Bi(IO3)2Cl (P-3) by r²SCAN -> electron density-of-states effective mass 1.52 mₑ, lightest principal electron mass 0.86 mₑ, electron effective mass in the heaviest direction 0.91 mₑ, vertical energy gap from the conduction band edge to the next band up 0.00 eV, density of states effective mass of holes mdh 7.96 mₑ, hole effective mass in the lightest direction 5.78 mₑ
HgCd2Cl6 (C2/m) by r²SCAN+D4 -> electron density-of-states effective mass 0.52 mₑ, smallest vertical gap to the next band up among states near the conduction band edge 1.66 eV, lightest principal electron mass 0.51 mₑ, electron effective mass in the heaviest direction 0.59 mₑ, vertical energy gap from the conduction band edge to the next band up 1.78 eV, density of states effective mass of holes mdh 4.12 mₑ
GeClF3 (R3m) by r²SCAN+rVV10 -> electron density-of-states effective mass 0.81 mₑ, lightest principal electron mass 0.58 mₑ, electron effective mass in the heaviest direction 0.99 mₑ, vertical energy gap from the conduction band edge to the next band up 4.80 eV, density of states effective mass of holes mdh 33.53 mₑ, hole effective mass in the lightest direction 9.06 mₑ
CaBiO2Cl (P2_1/m) by r²SCAN+rVV10 -> electron density-of-states effective mass 1.69 mₑ, lightest principal electron mass 0.54 mₑ, electron effective mass in the heaviest direction 3.78 mₑ, vertical energy gap from the conduction band edge to the next band up 0.81 eV, density of states effective mass of holes mdh 2.67 mₑ, hole effective mass in the lightest direction 1.50 mₑ
TlSnF3 (R3c) by r²SCAN -> electron density-of-states effective mass 2.08 mₑ, lightest principal electron mass 0.91 mₑ, electron effective mass in the heaviest direction 0.98 mₑ, vertical energy gap from the conduction band edge to the next band up 0.79 eV, density of states effective mass of holes mdh 3.57 mₑ, hole effective mass in the lightest direction 2.06 mₑ
InF3 (R-3c) by r²SCAN+rVV10 -> electron density-of-states effective mass 0.49 mₑ, lightest principal electron mass 0.46 mₑ, electron effective mass in the heaviest direction 0.52 mₑ, vertical energy gap from the conduction band edge to the next band up 5.00 eV, density of states effective mass of holes mdh 22.87 mₑ, hole effective mass in the lightest direction 6.14 mₑ
InBr2F (C2/m) by r²SCAN+rVV10 -> electron density-of-states effective mass 0.49 mₑ, lightest principal electron mass 0.44 mₑ, electron effective mass in the heaviest direction 0.57 mₑ, vertical energy gap from the conduction band edge to the next band up 1.09 eV, density of states effective mass of holes mdh 3.74 mₑ, hole effective mass in the lightest direction 1.18 mₑ
Li2PbF6 (P-31m) by r²SCAN+rVV10 -> electron density-of-states effective mass 0.95 mₑ, lightest principal electron mass 0.96 mₑ, electron effective mass in the heaviest direction 1.03 mₑ, vertical energy gap from the conduction band edge to the next band up 5.00 eV, density of states effective mass of holes mdh 21.79 mₑ, hole effective mass in the lightest direction 3.44 mₑ
SrSnO3 (Imma) by r²SCAN+rVV10 -> electron density-of-states effective mass 0.34 mₑ, lightest principal electron mass 0.30 mₑ, electron effective mass in the heaviest direction 0.37 mₑ, vertical energy gap from the conduction band edge to the next band up 3.73 eV, density of states effective mass of holes mdh 4.72 mₑ, hole effective mass in the lightest direction 1.25 mₑ
cristobalite-type BAsO4 (I-4) by r²SCAN+rVV10 -> electron density-of-states effective mass 0.63 mₑ, lightest principal electron mass 0.60 mₑ, electron effective mass in the heaviest direction 0.68 mₑ, vertical energy gap from the conduction band edge to the next band up 2.98 eV, density of states effective mass of holes mdh 8.68 mₑ, hole effective mass in the lightest direction 2.52 mₑ
PbSn(BO3)2 (R-3) by r²SCAN+rVV10 -> electron density-of-states effective mass 0.54 mₑ, lightest principal electron mass 0.46 mₑ, electron effective mass in the heaviest direction 0.81 mₑ, vertical energy gap from the conduction band edge to the next band up 1.61 eV, density of states effective mass of holes mdh 8.93 mₑ, hole effective mass in the lightest direction 1.65 mₑ
ZnBeO2 (Pna2_1) by r²SCAN+rVV10 -> electron density-of-states effective mass 0.39 mₑ, lightest principal electron mass 0.37 mₑ, electron effective mass in the heaviest direction 0.43 mₑ, vertical energy gap from the conduction band edge to the next band up 3.65 eV, density of states effective mass of holes mdh 3.00 mₑ, hole effective mass in the lightest direction 1.42 mₑ
LiBiF6 (R-3) by r²SCAN+rVV10 -> electron density-of-states effective mass 1.23 mₑ, lightest principal electron mass 1.20 mₑ, electron effective mass in the heaviest direction 1.34 mₑ, vertical energy gap from the conduction band edge to the next band up 5.00 eV, density of states effective mass of holes mdh 30.91 mₑ, hole effective mass in the lightest direction 7.70 mₑ
Cs2GeCl6 (Fm-3m) by r²SCAN+rVV10 -> electron density-of-states effective mass 0.61 mₑ, lightest principal electron mass 0.63 mₑ, electron effective mass in the heaviest direction 0.63 mₑ, vertical energy gap from the conduction band edge to the next band up 4.37 eV, density of states effective mass of holes mdh 9.20 mₑ, hole effective mass in the lightest direction 2.72 mₑ
LiGaGeO4 (P4_122) by r²SCAN+rVV10 -> electron density-of-states effective mass 0.34 mₑ, lightest principal electron mass 0.34 mₑ, electron effective mass in the heaviest direction 0.35 mₑ, vertical energy gap from the conduction band edge to the next band up 2.26 eV, density of states effective mass of holes mdh 7.87 mₑ, hole effective mass in the lightest direction 4.65 mₑ
PbCu2GeS4 (P3_121) by r²SCAN+rVV10 -> electron density-of-states effective mass 2.88 mₑ, lightest principal electron mass 1.25 mₑ, electron effective mass in the heaviest direction 1.43 mₑ, vertical energy gap from the conduction band edge to the next band up 0.04 eV, density of states effective mass of holes mdh 1.41 mₑ, hole effective mass in the lightest direction 0.77 mₑ